Calculations on lanthanum manganese iron silicide (La<sub>4</sub>Mn<sub>3</sub>FeSi<sub>4</sub>) (Pmm2, no. 25) with MS2 (remark: doubtful) yield a net magnetization of 0.49 μ_B/atom.

Calculations on lutetium indium gallium oxide (LuInGa<sub>2</sub>O<sub>6</sub>) (P-3m1, no. 164) (-3% (0001) biaxial strain) with DFT-PBEsol yield a mean atomic volume of 11.3 Å³ per atom.

Calculations on Cd2Zn2S3Se (Pmm2) with PBE+D3 yield a hole conductivity effective mass (directional harmonic mean) of 0.331 m_e.

Calculations on InGa3Se2S2 (P3m1) (+2.4% biaxial strain in the (0001) plane) with PBE+D3(BJ) yield a strain component in the direction normal to (0001) of -1.435 %.

Calculations on Au5PdSn2 (Pmm2) with DFT-r2SCAN yield a mean atomic volume of 18.5 Å³ per atom.

Calculations on Rh<sub>2</sub>Au<sub>2</sub>CTe (P4mm, no. 99) with rev-vdW-DF2 yield a ΔE<sub>f</sub> of 0.65 eV/atom.

Calculations on WVO4 (Cmmm) with MACE-MPA-0 (machine-learned potential) (remark: doubtful: it relaxed to a cell whose proportions differ from the given one's by over 8%; without LO-TO splitting) yield a highest phonon wavenumber at q = 0 (without LO–TO splitting) of 786 1/cm.

Calculations on ordered W<sub>0.75</sub>Mo<sub>0.25</sub>Se<sub>3</sub> (P4, no. 75) (at 2 gigapascals) with PBE+D3(BJ) yield a lattice parameter a of 6.226 angstrom, a unit cell dimension c of 10.51 angstrom, a density of 6.504 g/cm3, a ⟨d<sub>NN</sub>⟩ of 2.353 angstrom, a smallest first-neighbour distance of tungsten of 2.253 angstrom and a largest W–ligand distance in the first coordination shell of 2.456 angstrom.

Calculations on MgZnHf2O6 (R3) with DFT-r2SCAN (remark: doubtful) yield a hole conductivity effective mass (directional harmonic mean) of 2.233 m_e.

With PET-OMat-S (machine-learned potential), we obtain for Ga2AlAs3 (Cm) a bulk elastic modulus of 62 GPa.

With revPBE, we obtain for CuInPI (I212121) (+4.5% shear strain between [010] and [001]) an energy relative to the unstrained structure of 2.026 meV per atom and a shear component of the stress tensor of 0.508 GPa.

With DFT-PBE, we obtain for Pb<sub>3</sub>Hg<sub>2</sub>S<sub>3</sub>Se<sub>2</sub> (R3m, no. 160) a mean atomic volume of 25.8 Å³ per atom.

Calculations on Ga2ScB3P6 (P3m1) with rev-vdW-DF2 yield a density of 3.409 g/cm3, a ⟨d<sub>NN</sub>⟩ of 2.183 angstrom, a lattice parameter a of 3.315 angstrom, a unit cell dimension c of 20.60 angstrom and an average of the 6 shortest interatomic distances from the Sc site of 2.624 angstrom.

Calculations on Hf<sub>3</sub>S<sub>5</sub>Se (P3m1, no. 156) with PBE+D3(BJ) yield an elastic tensor component C<sub>13</sub> of 8.18 GPa, an elastic tensor component C<sub>33</sub> of 43.43 GPa, an elastic tensor component C<sub>44</sub> of 12.25 GPa and a polycrystalline Poisson's ratio ν (Hill average) of 0.209.

With DFT (LDA), we obtain for CO<sub>2</sub> (Fd-3m, no. 227) a lowest zone-center optical phonon frequency (negative if imaginary) of -406.8 1/cm, a relative permittivity ε<sub>r</sub> (electronic contribution, averaged over directions) of 2.863, an orientationally averaged refractive index in the long-wavelength limit of 1.692 and an optical anisotropy Δn (n<sub>e</sub> − n<sub>o</sub>) of 0.000. In experiments on CO2 (cubic), the refractive index is 1.4 (at 589 nm, solid CO2).

With DFT-PBE, we obtain for Li2NbBiSe6 (R-3) a mean density of states in a window of roughly ±0.2 eV centred on E<sub>F</sub> of 0.644 states/eV per atom.